First-principles data

Formula; Space group; Theory; Volume [Å³/atom]
orthorhombic IrIn2BiO8; Cmmm; r²SCAN; 13